Calculated properties

When La2SbTe (#123) is calculated with r2SCAN+rVV10, the ΔE_f is -1.72 eV atom⁻¹.
We ran r2SCAN+rVV10 on Sr2CuO2Br (#166) and found that its G is 20 GPa and its elastic modulus is 55 GPa.
When the ScAu4 (301) surface (#87) is calculated with DFT-r2SCAN, the work function Φ is 4.29 eV.
We ran r2SCAN+rVV10 on the ScIn3 (101) surface (#139) and found that its work function Φ is 4.29 eV.
We ran r2SCAN+rVV10 on Sc3GaO (#221) and found that its net spin moment is 0.00 μ_B/atom.
When Y2SbTe (#123) is calculated with r2SCAN+rVV10, the net spin moment is 0.00 μ_B/atom.
We ran DFT-r2SCAN on the Lu2Ir2Ga (112) surface (#71) and found that its work function Φ is 3.76 eV.
When LiRhAl2 (#225) is calculated with r2SCAN+rVV10, the net spin moment is 0.00 μ_B/atom.